strained cells' stresses (r2SCAN) predicts that ZnCd2MgO4 [#74] has a longitudinal modulus M passed to AMSET of 247 GPa.
strained cells' stresses (r2SCAN) gives ZnSiSb2 [#122] (temperature: 600, bands: hse06, carriers: holes, doping: 19) a longitudinal modulus M passed to AMSET of 104 GPa.
strained cells' stresses (r2SCAN) predicts that Sc2S3 [#70] has a longitudinal modulus M passed to AMSET of 117 GPa.
strained cells' stresses (r2SCAN+rVV10) predicts that tetradymite-type Bi2Te2Se [R-3m] (temperature: 600, bands: hse06, carriers: holes, doping: 19) has a longitudinal modulus M passed to AMSET of 54 GPa.
r2SCAN gives Sc3InO6 [R3] (temperature: 900, carriers: electrons, doping: 19) a longitudinal modulus M passed to AMSET of 295 GPa.
strained cells' stresses (r2SCAN) gives ZnAg2SiTe4 [#82] (temperature: 300, bands: hse06, carriers: electrons, doping: 19) a longitudinal modulus M passed to AMSET of 70 GPa.
strained cells' stresses (r2SCAN) gives Zn2CdO3 [#9] a longitudinal modulus M passed to AMSET of 174 GPa.
strained cells' stresses (r2SCAN) predicts that Si41C39 [#81] (temperature: 900, bands: hse06, carriers: holes, doping: 19) has a longitudinal modulus M passed to AMSET of 481 GPa.
r2SCAN gives PdO2 [#227] (temperature: 300, carriers: electrons, doping: 19) a longitudinal modulus M passed to AMSET of 152 GPa.
strained cells' stresses (r2SCAN) gives SnHfTe3 [#70] (temperature: 600, bands: hse06, carriers: holes, doping: 19) a longitudinal modulus M passed to AMSET of 50 GPa.
strained cells' stresses (r2SCAN+rVV10) gives Se2S [#5] (temperature: 600, bands: hse06, carriers: holes, doping: 19) a longitudinal modulus M passed to AMSET of 33 GPa.
strained cells' stresses (r2SCAN) gives AuCuAgY3Te6 [#1] a longitudinal modulus M passed to AMSET of 74 GPa.
strained cells' stresses (r2SCAN) gives PbCuScS3 [Cmcm] (temperature: 900, bands: hse06, carriers: electrons, doping: 19) a longitudinal modulus M passed to AMSET of 97 GPa.
strained cells' stresses (r2SCAN) predicts that In4S3 [#12] (temperature: 600, bands: hse06, carriers: holes, doping: 19) has a longitudinal modulus M passed to AMSET of 41 GPa.
strained cells' stresses (r2SCAN) predicts that YPS [Pnma] has a longitudinal modulus M passed to AMSET of 160 GPa.
strained cells' stresses (r2SCAN) gives Zn2GeSe4 [#121] (temperature: 900, bands: hse06, carriers: electrons, doping: 19) a longitudinal modulus M passed to AMSET of 72 GPa.
strained cells' stresses (r2SCAN) gives Mg7Si2Bi2 [#166] (temperature: 900, bands: hse06, carriers: holes, doping: 19) a longitudinal modulus M passed to AMSET of 91 GPa.
strained cells' stresses (r2SCAN) predicts that half-Heusler CoTiAs (temperature: 300, bands: hse06, carriers: holes, doping: 19) has a longitudinal modulus M passed to AMSET of 311 GPa.
strained cells' stresses (r2SCAN+rVV10) gives LaPbNaTe3 [#44] (temperature: 600, bands: hse06, carriers: holes, doping: 19) a longitudinal modulus M passed to AMSET of 63 GPa.
strained cells' stresses (r2SCAN) gives In2SiTe [#122] (temperature: 600, bands: hse06, carriers: holes, doping: 19) a longitudinal modulus M passed to AMSET of 76 GPa.
strained cells' stresses (r2SCAN+rVV10) predicts that CaSb2Te4 [#166] (temperature: 600, bands: hse06, carriers: holes, doping: 19) has a longitudinal modulus M passed to AMSET of 59 GPa.
strained cells' stresses (r2SCAN) gives Sn4AlGaRb2 [#4] (temperature: 900, bands: hse06, carriers: electrons, doping: 19) a longitudinal modulus M passed to AMSET of 73 GPa.
strained cells' stresses (r2SCAN+rVV10) predicts that Hf2KSbS6 [#12] (temperature: 600, bands: hse06, carriers: electrons, doping: 21) has a longitudinal modulus M passed to AMSET of 54 GPa.
strained cells' stresses (r2SCAN) gives ordered In0.25Al0.75Sb [#121] (temperature: 600, bands: hse06, carriers: electrons, doping: 19) a longitudinal modulus M passed to AMSET of 92 GPa.